Simulation summary

[r2SCAN+rVV10] SiOCN (amorphous, 11 at% H, model formula Si₄₀O₄₀N₁₈C₁₀H₁₄), reaction Si-C + HF → Si-F + H-C of one molecule with one Si-C bond, lowest obtained in a survey of bonds of the same type (remark: this method missed its lab check on reaction energies; the glass is a bond-switching model): reaction energy relative to the gas-phase molecule and the pristine glass (negative = exothermic) = -3.55 eV
[DD-RSH-CAM] cubic diamond (carbon), Wᵢ center (remark: a lower state may be missing; a charge may not be stable; this method missed its lab check): highest stable charge state = 2 e
[HSE06 ΔSCF on r2SCAN+rVV10 geometries] α-cristobalite SiO₂ (101) with silanol number αOH = 4.9 nm⁻² (single silanols), C atom (in C16H36MgN4; bonded to 3 H and C; C-C 1.52 Å; one of 8 alike) of reacted bis(N,N'-diisopropylacetamidinato)magnesium (turned into C16H36MgN4 (with H2 from the slab, on O)), θ = 0.61 nm⁻² (remark: not checked against measurements; other products may be lower): core-level C 1s binding-energy shift (relative to C bonded to 3 H and C in gaseous Mg(iPr-amd)2, 1.53 Å from its heavy neighbour) = 0.53 eV
[B3LYP-D4/C-PCM with no outer waters] [Ru(C₆H₅O₇)(OH)(H₂O)₂]⁻(aq), octahedral, doublet, ligand bound by 1 alcohol O and 2 carboxyl O, protonated at carboxyl O; ligand, in any protonation state: citrate: bond length from Ru to the ligand's alcohol O = 1.967 Å, smallest bond length r(Ru–O) to a ligand carboxyl group = 2.047 Å, Ru–O(ligand carboxyl) bond length (max.) = 2.079 Å, Ru–O(hydroxo) bond length = 1.962 Å, Ru–O(H2O) bond length = 2.149 Å
[r2SCAN-D4/SMD//B3LYP-D4 with 12 explicit outer waters] aqueous equilibrium [Au(H2O)2]⁺ + C3H2O4²⁻ ⇌ [Au(C3H3O4)(OH)]⁻ + H2O, ligand, in any protonation state: malonate (remark: the same calculation in ωB97M-V/SMD missed its lab check; the method's mean absolute error on like measurements is 1.9 log units): binding constant expressed as log10 K at 25 °C = 1.5
[rev-vdW-DF2] Mo(CH₂CHCH₂)(a) → Mo(CH₂CCH₂)(a) + H(a) on the Mo(111) facet: transition-state C–H bond length for the bond being broken = 1.85 Å, TS imaginary mode frequency with a frozen slab (absolute value) = 334 cm-1, total net Bader charge of the adsorbed species in the TS geometry = -0.90 e, zero-point energy correction to the forward activation energy = -0.15 eV
[CCSD(T)//ωB97X-D3(BJ)] the gas-phase abstraction TiBr4 + H → TiBr3 + HBr (remark: the same calculation in ωB97M-V missed its lab check on activation energies; its basis overbinds saddles with such heavy atoms, so the barrier is probably too low): enthalpy of activation at 298 K (doublet pathway, from separated reactants) = 20.8 kJ mol⁻¹
[rev-vdW-DF2 on r2SCAN+rVV10 geometries] organosilicate glass (SiCOH) with two methyl groups to three Si (modelled as Si27C18O45H54), one H2O molecule, at one cell's bottleneck, in a ring of 7 Si and 7 O atoms, centred 2.22 Å from the nearest atom of the undisturbed glass, closest contact H to H 1.95 Å (remark: not checked against measurements; the glass is a bond-switching model; a lower path may be missing): permeation barrier (highest point on the lowest-barrier path through the glass, relative to the free gas) = 0.20 eV, activation energy for diffusion, from the most stable site to the top of the easiest path through the glass = 0.64 eV